LAK on r2SCAN geometries predicts that an O atom (bonded to 3 In at 2.05 to 2.12 Å) in InGaZnO₄ in a low-density amorphous state at 4.75 g/cm³ (defect-free quenched configuration #8) (remark: such values missed their lab check; a learned potential made the glass) has a ¹⁷O quadrupole coupling C_Q (eQV_zz/h) of 3.98 MHz.